First-principles data

According to HSE, Ti on C's site in 3C-SiC (F-43m) has a distance between Ti and its nearest neighbor C in the +3 charge state of 2.03 Å, a titanium displacement from the lattice site in the +3 charge state of 1.47 Å, a distance between Ti and its nearest neighbor C in the +2 charge state of 2.06 Å, a titanium displacement from the lattice site in the +2 charge state of 1.43 Å, a distance between Ti and its nearest neighbor C in the +1 charge state of 2.06 Å and a titanium displacement from the lattice site in the +1 charge state of 1.42 Å.
At the r²SCAN level, interstitial Ti in B4C (Cm) shows a distance between Ti and its nearest neighbor C in the +4 charge state of 1.92 Å, a distance between Ti and its nearest neighbor B in the +3 charge state of 2.07 Å, a distance between Ti and its nearest neighbor B in the +2 charge state of 2.01 Å, a distance between Ti and its nearest neighbor B in the +1 charge state of 1.99 Å, a distance between Ti and its nearest neighbor B in the -1 charge state of 1.95 Å and a distance between Ti and its nearest neighbor B in the -2 charge state of 2.01 Å.